Calculated properties

Compound & Case & Theory & Remark & Result \\
\hline
dissociation of adsorbed HCOOH into adsorbed HCOO and H on Rh(211) at an EtCp precoverage of 1.7 nm⁻² & cell cross-section 1.78 nm^2 & rev-vdW-DF2 & this method missed its lab check on clean surfaces' barriers & forward barrier E$_{a}$,fwd, referenced to the adsorbed reactant 0.25 eV; reverse barrier referenced to the products adsorbed separately 1.16 eV \\
surface reaction MoOCl$_{4}$_ads → MoOCl$_{3}$_ads + Cl_ads on Mo(321) with 5.4 × 10¹⁴ cm⁻² of preadsorbed Al & cell cross-section 1.11 nm^2 & RPBE//rev-vdW-DF2 & an adsorbed state may be short-lived; it may split as it lands; the top lies below the separated reactants or products & forward barrier E$_{a}$,fwd, referenced to the adsorbed reactant -0.04 eV \\
the reaction HCOOH* → CHOH* + O* on Ru(0001) precovered with 2.5 acac per nm² & 1.59 nm² cell, acac: acetylacetonate & RPBE//rev-vdW-DF2 & the reactant is unbound in this method, so this means little & forward barrier E$_{a}$,fwd, referenced to the adsorbed reactant 0.53 eV \\
the reaction N2H4* → 2 NH2* on Ir(211) precovered with 1.6 (MeCp) per nm² & 1.82 nm² cell & r2SCAN+rVV10//rev-vdW-DF2 & the same calculation in rev-vdW-DF2 missed its lab check on clean surfaces' barriers & forward barrier E$_{a}$,fwd, referenced to the adsorbed reactant 0.26 eV; reverse barrier referenced to the products adsorbed separately 2.90 eV \\